* V_O with 2 added H near the a-Al2O3/a-InGa3Zn2O8 interface, 4.9 Å into the amorphous InGa3Zn2O8 from interface 1: HSE06 hybrid DFT (remark: one site in one model; shallow levels aren't counted; the passivant doesn't stay bonded at the defect; a nearby site is lower; a lower state of another sort isn't counted; includes a wider rearrangement of the stack) stable charge state q at E_F = E_V (amorphous InGa3Zn2O8) 4 e, q(E_F = E_CBM), a-InGa3Zn2O8 2 e